Si dangling bond (two Si and one O back bonds) near the interface of HfO2 on Si(001) with a SiO2 interlayer, 0.6 Å into the Si from interface 1, the upper (001) face of Si against SiO2, total charge +1, reaction: Si-H + H in a bond of the channel → bare Si + H2
functional: r2SCAN
remark: one path at one site in one model; the same calculation in HSE06 missed its lab check
activation energy for the reverse reaction, E_a,r: 0.71 eV

threefold-coordinated Si with two O and one Si neighbours and an unpaired dangling bond, near the SiO2/Si(001) interface (model 2), 0.9 Å into the amorphous SiO2 from interface 1, total charge +1, reaction: Si-H → bare Si + H in a nearby bond
functional: r2SCAN
remark: one path at one site in one model; the same calculation in HSE06 missed its lab check
activation energy for the reverse reaction, E_a,r: 0.54 eV

threefold-coordinated Si atom (C_3≡Si•) near the interface of SiO2 on polar 4H-SiC faces, 0.8 Å into the 4H-SiC from interface 1, the Si face, (0001), of 4H-SiC against SiO2, total charge 0, reaction: Si• + NH3 → Si-NH2 + H
functional: LC-ωPBE
remark: one path at one site in one model; an end point may not be fully relaxed; more than one step, with one saddle converged; not checked against measurements
activation energy for the reverse reaction, E_a,r: 0.49 eV

(110) surface of NiAl with 6.5 terrace Cl per nm², etch step *NiCl + *Cl → NiCl2(g) (the Ni is an adatom, and takes Cl from the terrace), cell area 0.92 nm²
functional: r2SCAN+rVV10
remark: not checked against measurements; a structure isn't fully relaxed
reverse reaction barrier with the products still adsorbed: 0.11 eV

a regular O atom near the interface of amorphous HfO2 on amorphous InGaZn4O7, 6.7 Å into the amorphous InGaZn4O7 from interface 1, total charge +1, reaction: O-H → H on another O, sought towards the channel's middle
functional: HISS
remark: one path at one site in one model; not checked against measurements
activation energy for the reverse reaction, E_a,r: 0.26 eV

dangling bond of O3≡Ge• type near the Ge(001)/GeO2 interface, 3.7 Å into the amorphous GeO2 from interface 2, total charge 0, reaction: Ge-H + H′2 → Ge-H′ + HH′
functional: r2SCAN+rVV10
remark: one path at one site in one model; the products have a lower arrangement; not checked against measurements
activation energy for the reverse reaction, E_a,r: 2.85 eV
total-energy change from initial to final state: 0.28 eV

V_O defect in the interface region of a-Al2O3 on a-InGaZnO4, 1.6 Å into the amorphous InGaZnO4 from interface 2, total charge +2, reaction: H in the O vacancy + H on a nearby anion → the vacancy + H2
functional: r2SCAN
remark: one path at one site in one model; an end point may not be fully relaxed; the products have a lower arrangement; not checked against measurements
activation energy for the reverse reaction, E_a,r: 0.08 eV

O vacancy near the interface of monoclinic HfO2 with its (001) face on amorphous SiO2, 2.2 Å into the amorphous SiO2 from interface 1, total charge +1, reaction: among the atoms of Si-H-Si, a step that breaks Hf-O, Hf-O, Si-O, Si-O and Si-H and forms Si-Si and O-H
functional: HISS
remark: one path at one site in one model; a more direct path may be much lower; may include a change elsewhere in the stack; the products have a lower arrangement; not checked against measurements
activation energy for the reverse reaction, E_a,r: 1.40 eV

single-silanol-terminated (101) surface of α-cristobalite SiO2 with a hydroxyl density of 4.9 nm⁻², etch step (*O)3Sn(OH) + HCl(g) → (*O)3SnCl + H2O(g) (HCl replacing OH; Sn in place of the reacting Si atom), in-plane cell area of 1.63 nm²
functional: HSE06-D3(BJ)//r2SCAN+rVV10 with a CCSD(T) cluster correction
remark: r2SCAN+rVV10 missed its lab check on barriers; a higher saddle may lie on the way; the saddle covers only a later part of the step; the saddle covers only part of the step
E(TS) − E(adsorbed products): 0.25 eV

Si0.5Ge0.5(100)-(2×1), with one H on each dimer atom, etch step (*Si)SiH3 + *Ge-H → *Si + *Ge + SiH4(g) (SiH4 leaving, with a neighbour's H; once the site has reacted with 2 H2), at the Si that starts bonded to H at 1.48, H at 1.48, H at 1.49 and Si at 2.35 Å, whose 2.35 Å bond breaks, 1.22 nm² cell
functional: r2SCAN+rVV10
remark: this method missed its lab check on barriers; may include the relief of strain in an etched pit; one random arrangement of the alloy
E(TS) − E(adsorbed products): 0.56 eV

threefold-coordinated N with a dangling bond (bonded to two Si and one Al) near Si3N4/Al0.25Ga0.75N interfaces on polar Al0.25Ga0.75N faces, 1.2 Å into the amorphous Si3N4 from interface 1, the metal face, (0001), of Al0.25Ga0.75N against Si3N4, total charge 0, reaction: N• + H2 → N-H + H
functional: HISS
remark: one path at one site in one model; the released atom ends up bonded, not free; an end point may not be fully relaxed; more than one step, with one saddle converged; the path dips below its end; no saddle lies above both ends; not checked against measurements
activation energy for the reverse reaction, E_a,r: 0.78 eV

a regular Zn-O bond near the interface of amorphous Al2O3 on amorphous InGaZn4O7, 0.1 Å into the amorphous InGaZn4O7 from interface 2, total charge 0, reaction: Zn-O + H2O → Zn-OH + H-O
functional: HSE06
remark: one path at one site in one model; the bonds that change differ from those named; an end point may not be fully relaxed; more than one step, with one saddle converged; the path dips below its end; not checked against measurements
activation energy for the reverse reaction, E_a,r: 0.68 eV